Calculated properties

Q: What does HSE give for a neutral Sc vacancy in Sc-Ru-Ga compound ScRuGa (P-62m, No. 189) (27-site supercell)?
A: The DOS within ~0.4 eV of E_F is 0.388 states/eV per atom.